Simulation summary

Compound & Case & Method & Remark & Electron affinity [eV] \\
\hline
MoSe2 & sheet, two layers, parallel, Se over Mo & HSE06@PBE & doubtful & 3.61 \\